[PBEsol] Ba2FeTaO6 (barium iron tantalate) (space group Fm-3m, #225): largest on-site spin moment = 3.821 Bohr magnetons